Simulation summary

compound, case, theory, remark, quadrupole coupling C_Q of ¹⁷O [MHz]
melt-quenched amorphous InGaZnO₄ (quench rate 270 K/ps), "O atom (bonded to 1 In and 2 Ga; to 2 In and 2 Ga without the defect; 3.89 Å from the defect) at an O vacancy holding one H (charge +1; as H on metal; the missing O was bonded to 1 In, 1 Ga and 2 Zn; nearest metals Ga at 1.9 Å, Zn at 2.4 Å, Zn at 2.5 Å, In at 2.8 Å and Ga at 3.3 Å)", HSE06 on r2SCAN geometries, such values missed their lab check; a learned potential made the glass, 4.85